DFT results

AgRu3Sc4 (R-3m)
functional: DFT (r2SCAN)
principal EFG component Vzz at the Ag site: -0.62 ×10²¹ V/m²
EFG asymmetry (Ag): 0.00